ClF6Na (R-3m) by DFT (PBEsol) -> hole effective mass (harmonic mean over directions) 4.041 m₀
F6RaRb (P-3) by r2SCAN+SOC -> atomic volume 16.9 Å³ per atom
CrN4V2W (P3m1), ordered P3m1 structure with 14% unlike-atom pairs by DFT (r2SCAN) -> density 9.180 g/cc, average nearest-neighbor distance 2.073 angstrom, lattice parameter a 2.775 angstrom, unit-cell parameter c 21.36 angstrom
Ti7Ni6 (R-3m) by DFT (PBEsol) -> K_0 169 GPa